Calculated properties

[RPBE//rev-vdW-DF2] reaction CO* → C* + O* on Sc/Si-terminated ScSi(010) (axes c < a < b) (remark: not checked against measurements; the program warned about an electronic state): reaction energy with each species adsorbed separately = -0.20 eV
[ωB97M(2) with measured sublimation enthalpies and rev-vdW-DF2's formation energy of the solid] reaction Pt(CH3)3Cp(g) + 1/3 Si3H8(g) → PtSi(s) + CpH(g) + 3/2 C2H4(g) + 7/3 H2(g) (remark: the same calculation in ωB97M-V missed its lab check): reaction enthalpy at 298 K = -1.53 eV
[r2SCAN] Si3N4 (trisilicon tetranitride) (P6_3/m), isostructural with β-Si3N4, uniaxial deformation normal to the (11-20) plane, Poisson contraction not allowed: bond distance r_Si–N (bond with the largest elongation, ε_tensile = 0%) = 1.734 Å, bond distance r_Si–N (bond with the largest elongation, ε_tensile = 1.2%) = 1.744 Å, bond distance r_Si–N (bond with the largest elongation, ε_tensile = 3%) = 1.759 Å, bond distance r_Si–N (bond with the largest elongation, ε_tensile = 6%) = 1.788 Å, bond distance r_Si–N (bond with the largest elongation, ε_tensile = 9%) = 1.822 Å, bond distance r_Si–N (bond with the largest elongation, ε_tensile = 12%) = 1.862 Å
[optB88-vdW//r2SCAN+rVV10] a-SiO2 with an OH site density of 4.1 sites/nm², bis(cyclopentadienyl)ruthenium adsorbed on a full inhibitor layer of acetic acid (bound by AcOH + OH* → C2H3O2* + H2O; 3.4 per nm²), 1.45 nm² periodic slab model (remark: not checked against measurements; one patch of a glass that a learned potential made; the slab has a lower form): ΔE_ads for the molecularly adsorbed state (negative = stable) = -0.86 eV